Cu2CoO4 (Fd-3m) by Boltzmann equation in r2SCAN+U => share of the lattice thermal conductivity that is tunnelling between modes at 300 K by the Boltzmann equation in r2SCAN+U 2.00 %, mean width of the phonons, as a share of their frequency, at 300 K by the Boltzmann equation in r2SCAN+U 0.70 %
SrZnV(PO4)2 (P-1) by Boltzmann equation in r2SCAN+U => share of the lattice thermal conductivity that is tunnelling between modes at 300 K by the Boltzmann equation in r2SCAN+U 10.00 %, mean width of the phonons, as a share of their frequency, at 300 K by the Boltzmann equation in r2SCAN+U 2.10 %
Ga2UO6 (P-31m) by Boltzmann equation in r2SCAN+U => share of the lattice thermal conductivity that is tunnelling between modes at 300 K by the Boltzmann equation in r2SCAN+U 4.40 %, ratio of the best direction's lattice thermal conductivity to the worst's at 300 K by the Boltzmann equation in r2SCAN+U 1.10, lattice thermal conductivity in its worst direction at 300 K by the Boltzmann equation in r2SCAN+U 12.83 W/(m K), mean width of the phonons, as a share of their frequency, at 300 K by the Boltzmann equation in r2SCAN+U 2.04 %, mean lattice thermal conductivity at 300 K by the Boltzmann equation in r2SCAN+U 13.27 W/(m K), mean lattice thermal conductivity in r2SCAN+U at 300 K in grains of 20 nm 4.96 W/(m K)
CrVO4-type VPO4 (Cmcm) by Boltzmann equation in r2SCAN+U => share of the lattice thermal conductivity that is tunnelling between modes at 300 K by the Boltzmann equation in r2SCAN+U 1.26 %, mean width of the phonons, as a share of their frequency, in r2SCAN+U at 300 K 0.9 %
CuGeO3 (R-3, #148) by Boltzmann equation in r2SCAN+U => share of the lattice thermal conductivity that is tunnelling between modes at 300 K by the Boltzmann equation in r2SCAN+U 13.00 %, mean width of the phonons, as a share of their frequency, at 300 K by the Boltzmann equation in r2SCAN+U 1.70 %
Na4Fe(P3O9)2·2H2O (P-1, #2) by Boltzmann equation in r2SCAN+U => share of the lattice thermal conductivity that is tunnelling between modes at 300 K by the Boltzmann equation in r2SCAN+U 39.60 %, mean width of the phonons, as a share of their frequency, in r2SCAN+U at 300 K 6.0 %
NiTiO3 (R3c) by Boltzmann equation in r2SCAN+U => share of the lattice thermal conductivity that is tunnelling between modes at 300 K by the Boltzmann equation in r2SCAN+U 3.28 %, mean width of the phonons, as a share of their frequency, at 300 K by the Boltzmann equation in r2SCAN+U 1.55 %
sodium nickel oxide (Na4Ni5O10) (P-1, #2) by Boltzmann equation in r2SCAN+U => share of the lattice thermal conductivity that is tunnelling between modes at 300 K by the Boltzmann equation in r2SCAN+U 6.03 %, mean width of the phonons, as a share of their frequency, in r2SCAN+U at 300 K 1.3 %
copper iron gallium oxide (CuFeGaO4) (Imma, #74) by Boltzmann equation in r2SCAN+U => share of the lattice thermal conductivity that is tunnelling between modes at 300 K by the Boltzmann equation in r2SCAN+U 10.35 %, mean width of the phonons, as a share of their frequency, in r2SCAN+U at 300 K 2.9 %
Cu2FeO2(BO3) (P2_1/c, #14) by Boltzmann equation in r2SCAN+U => share of the lattice thermal conductivity that is tunnelling between modes at 300 K by the Boltzmann equation in r2SCAN+U 11.34 %, mean width of the phonons, as a share of their frequency, at 300 K by the Boltzmann equation in r2SCAN+U 1.67 %
magnesium vanadium oxide (MgV2O5) (Cmcm, #63) by Boltzmann equation in r2SCAN+U => share of the lattice thermal conductivity that is tunnelling between modes at 300 K by the Boltzmann equation in r2SCAN+U 6.81 %, mean width of the phonons, as a share of their frequency, at 300 K by the Boltzmann equation in r2SCAN+U 2.65 %
nickel manganese oxide (Ni2Mn3O8) (C2/m, #12) by Boltzmann equation in r2SCAN+U => share of the lattice thermal conductivity that is tunnelling between modes at 300 K by the Boltzmann equation in r2SCAN+U 1.06 %, mean width of the phonons, as a share of their frequency, at 300 K by the Boltzmann equation in r2SCAN+U 0.80 %